Calculated properties

Within r2SCAN+rVV10, a random substitutional alloy of Ru₀.₂₆₇Ga₀.₇₃₃Sb (space group F4̄3m) is found to have an E_form of 0.04 eV atom⁻¹.
Within r2SCAN+rVV10, Mg₃Se₂S (space group Cc) is found to have an E_form of -1.51 eV atom⁻¹.
Within r2SCAN+rVV10, a random substitutional alloy of SnTe₀.₁₁₁Se₁.₈₈₉ (space group P3̄m1) is found to have an E_form of -0.42 eV atom⁻¹.
Within r²SCAN, a random substitutional alloy of Hf₀.₅Zr₀.₅VSi (space group P4/nmm) is found to have an E_form of -0.80 eV atom⁻¹.
Within r2SCAN+rVV10, Ba2PtGe (space group R3m) is found to have an E_form of -0.75 eV atom⁻¹.
A random alloy of V0.5Ru0.5O2 (space group Pmma) was studied in r2SCAN+U, where its E_form equals -1.86 eV atom⁻¹.
A random substitutional alloy of Zr₂Si₀.₂₅Ni₀.₇₅ (space group I4/mcm) was studied in r²SCAN, where its E_form equals -0.40 eV atom⁻¹.
Within r2SCAN+rVV10, AgInTeSe (space group I212121) is found to have an E_form of -0.40 eV atom⁻¹.
CuTe₂Br (space group P2₁/c) was studied in r2SCAN+rVV10, where its E_form equals -0.24 eV atom⁻¹.
Na₂Mg₂NiH₆ (space group Pnma) was studied in r²SCAN, where its E_form equals -0.30 eV atom⁻¹.
K₄Er₃ScO₈ (space group R3̄m) was studied in r²SCAN, where its E_form equals -3.05 eV atom⁻¹.
Within r2SCAN+rVV10, a random substitutional alloy of Ru₀.₂₅Bi₁.₇₅Te₃ (space group R3̄m) is found to have an E_form of -0.21 eV atom⁻¹.
A random substitutional alloy of Sc₀.₇₅Mn₀.₂₅IrSi (space group Pnma) was studied in r²SCAN, where its E_form equals -1.09 eV atom⁻¹.
A random substitutional alloy of Bi₂Ge₀.₇₅Mn₀.₂₅Te₄ (space group R3̄m) was studied in r2SCAN+rVV10, where its E_form equals -0.23 eV atom⁻¹.
Within r²SCAN, a random alloy of Zn2MoO4(Se0.5Te0.5O3) (space group P21) is found to have an E_form of -1.66 eV atom⁻¹.
A random substitutional alloy of Sr₁.₅Ba₀.₅Ti₆O₁₃ (space group C2/m) was studied in r2SCAN+U, where its E_form equals -3.33 eV atom⁻¹.
Within r²SCAN, a random substitutional alloy of CrFeB (space group I4/mcm) is found to have an E_form of -0.16 eV atom⁻¹.
Within r²SCAN, a random substitutional alloy of Sc₀.₅Ti₀.₅Au₄ (space group I4/m) is found to have an E_form of -0.45 eV atom⁻¹.
Within r2SCAN+rVV10, AgZnGaTe₃ (space group Cm) is found to have an E_form of -0.36 eV atom⁻¹.
Within r²SCAN, ScAgZn₁₀ (space group Pmmm) is found to have an E_form of -0.10 eV atom⁻¹.
A random substitutional alloy of Gd₂Si₀.₆₂₅Ge₀.₃₇₅O₅ (space group P2₁/c) was studied in r²SCAN, where its E_form equals -3.39 eV atom⁻¹.
Within r²SCAN, Hf₃TaC₄ (space group R3̄m) is found to have an E_form of -1.01 eV atom⁻¹.
A random alloy of Zr5Si0.75Pt2.25 (space group P63/mcm) was studied in r²SCAN, where its E_form equals -0.87 eV atom⁻¹.
Within r²SCAN, Fe2VGa (space group Fm-3m) is found to have an E_form of -0.16 eV atom⁻¹.